First-principles data

We ran r2SCAN on a Ga atom (bonded to 5 O; 3.84 Å from the defect) at interstitial H (charge +1; as a hydroxyl; nearest metals Ga at 2.4 Å, Zn at 2.5 Å, Zn at 2.5 Å, Zn at 2.6 Å and Zn at 2.8 Å) in a-GaZnO (Ga:Zn = 1:2) (remark: such values missed their lab check; a learned potential made the glass; includes a lasting rearrangement of the glass; the sign means little, as η is near 1) and found that its ⁷¹Ga quadrupolar coupling constant C_Q is 27.0 MHz and its electric-field-gradient (EFG) asymmetry η is 0.94. When a Ga atom (bonded to 5 O; 3.26 Å from the defect) at interstitial H (charge -1; as H on metal; nearest metals Ga at 1.6 Å, Zn at 2.0 Å, Ga at 2.8 Å, In at 3.0 Å and Ga at 3.3 Å) in glassy InGaZnO4 is calculated with HSE06 on r2SCAN geometries (remark: such values missed their lab check; a learned potential made the glass; usually not the lowest form at this charge; includes a lasting rearrangement of the glass), the ⁷¹Ga quadrupolar coupling constant C_Q is 25.4 MHz. When a Ga atom (bonded to 4 O; 2.60 Å from the defect) at an O vacancy (charge +2; the missing O was bonded to 3 Ga; nearest metals Ga at 2.4 Å, Ga at 2.5 Å, Ga at 2.6 Å, Ga at 3.5 Å and Ga at 3.5 Å) in glassy Ga2O3 is calculated with LAK on r2SCAN geometries (remark: such values missed their lab check; a learned potential made the glass; includes a lasting rearrangement of the glass), the ⁷¹Ga quadrupolar coupling constant C_Q is 15.0 MHz. We ran r2SCAN on a Ga atom (bonded to 4 O; to 5 O without the defect; 2.09 Å from the defect) at an O vacancy (charge 0; the missing O was bonded to 1 In, 2 Ga and 1 Zn; nearest metals Ga at 1.6 Å, In at 1.7 Å, Ga at 2.1 Å, Zn at 2.5 Å and Zn at 3.6 Å) in amorphous In-Ga-Zn-O (In:Ga:Zn = 1:2:1) (remark: such values missed their lab check; a learned potential made the glass) and found that its ⁷¹Ga quadrupolar coupling constant C_Q is 23.2 MHz and its electric-field-gradient (EFG) asymmetry η is 0.81. When a Ga atom (bonded to 5 O; to 4 O without the defect; 3.05 Å from the defect) at interstitial H (charge -1; as a hydroxyl; nearest metals Ga at 2.4 Å, Ga at 2.4 Å, In at 2.6 Å, In at 2.6 Å and Ga at 3.0 Å) in amorphous In-Ga-Zn oxide (In:Ga:Zn = 1:3:2) is calculated with LAK on r2SCAN geometries (remark: such values missed their lab check; a learned potential made the glass; it may ionize in a larger cell; metals trap two of the electrons, and in HSE06 such forms are almost never as stable as charge +1), the ⁷¹Ga quadrupolar coupling constant C_Q is 21.8 MHz. When a Ga atom (bonded to 6 O; 3.54 Å from the defect) at interstitial H (charge +1; as a hydroxyl; nearest metals Ga at 2.5 Å, Ga at 2.5 Å, Ga at 2.7 Å, Ga at 3.3 Å and Ga at 3.5 Å) in a-InGaO (In:Ga = 1:2) is calculated with HSE06 on r2SCAN geometries (remark: such values missed their lab check; a learned potential made the glass), the ⁷¹Ga quadrupolar coupling constant C_Q is -17.8 MHz. We ran r2SCAN on a Ga atom (bonded to 4 O; to 5 O without the defect; 2.08 Å from the defect) at an O vacancy (charge +2; the missing O was bonded to 2 Ga and 1 Zn; nearest metals Ga at 2.1 Å, Zn at 2.4 Å, Zn at 3.1 Å, Ga at 3.2 Å and Zn at 3.5 Å) in amorphous In-Ga-Zn-O (In:Ga:Zn = 1:1:2) (remark: such values missed their lab check; a learned potential made the glass) and found that its ⁷¹Ga quadrupolar coupling constant C_Q is 27.2 MHz and its electric-field-gradient (EFG) asymmetry η is 0.71. We ran HSE06 on r2SCAN geometries on a Ga atom (bonded to 5 O; 3.65 Å from the defect) at an O vacancy holding one H (charge -1; as H on metal; the missing O was bonded to 1 In and 2 Ga; nearest metals Ga at 1.5 Å, In at 1.6 Å, Ga at 2.3 Å, Ga at 3.3 Å and Zn at 3.6 Å) in amorphous In-Ga-Zn oxide (In:Ga:Zn = 1:4:1) (remark: such values missed their lab check; a learned potential made the glass; metals trap two of the electrons, and in HSE06 such forms are almost never as stable as charge +1) and found that its ⁷¹Ga quadrupolar coupling constant C_Q is 24.4 MHz. We ran LAK on r2SCAN geometries on a Ga atom (bonded to 4 O; 2.35 Å from the defect) at interstitial H (charge -1; as a hydroxyl; nearest metals Ga at 2.4 Å, In at 2.4 Å, Zn at 2.6 Å, In at 2.8 Å and In at 3.1 Å) in amorphous In-Ga-Zn-O (In:Ga:Zn = 10:1:1) (remark: such values missed their lab check; a learned potential made the glass; metals trap two of the electrons, and in HSE06 such forms are almost never as stable as charge +1; includes a lasting rearrangement of the glass) and found that its ⁷¹Ga quadrupolar coupling constant C_Q is 19.2 MHz. We ran LAK on r2SCAN geometries on a Ga atom (bonded to 4 O at 1.83 to 1.91 Å) in amorphous In-Ga-Zn-O (In:Ga:Zn = 2:1:1) (pristine structure from quench run 4) (remark: such values missed their lab check; a learned potential made the glass) and found that its ⁷¹Ga quadrupolar coupling constant C_Q is 17.4 MHz. When a Ga atom (bonded to 4 O; 3.52 Å from the defect) at interstitial H (charge +1; as a hydroxyl; nearest metals Ga at 2.4 Å, Zn at 2.5 Å, Ga at 2.7 Å, Ga at 2.8 Å and Zn at 2.8 Å) in a-GaZnO (Ga:Zn = 2:1) is calculated with LAK on r2SCAN geometries (remark: such values missed their lab check; a learned potential made the glass), the ⁷¹Ga quadrupolar coupling constant C_Q is 22.4 MHz. We ran r2SCAN on a Ga atom (bonded to 4 O; 3.73 Å from the defect) at an O vacancy holding one H (charge +1; as H on metal; the missing O was bonded to 3 Ga; nearest metals Ga at 1.8 Å, Ga at 1.8 Å, Ga at 2.2 Å, Ga at 3.5 Å and Ga at 3.9 Å) in a-InGaO (In:Ga = 1:5) (remark: such values missed their lab check; a learned potential made the glass) and found that its ⁷¹Ga quadrupolar coupling constant C_Q is 15.1 MHz and its electric-field-gradient (EFG) asymmetry η is 0.79.